c-Si, Nb_{i}, charge +2, spin 3/2, about Td symmetry, nucleus: Si with 4 Si at 2.35 to 2.36 Å, 6.1 Å from the atom with the most spin, mean of 24 alike / HSE06 (remark: sensitive to the k-mesh) / local spin population from Voronoi analysis: 0.007 electrons / PAW-sphere s spin population of the atom: 0.001 electrons / l = 1 component of the spin population in the atom's PAW sphere: 0.002 electrons